Compound & Symmetry & Case & Functional & Result \\
\hline
AuAsS$_4$ & P$\bar{1}$, No. 2 & neutral Au vacancy ($\mathrm{V_{Au}}$) (site 1 of 2), 36-atom cell & HSE06+D3(BJ) & computed energy separation between the highest filled and lowest empty states 1.318 eV; net μ$_{spin}$ per cell 1 μ_B; maximum local spin moment 0.267 μ_B \\
In$_2$AsBi & P$\bar{4}$m2, No. 115 & - & PBEsol & computed energy separation between the highest filled and lowest empty states 0.000 eV \\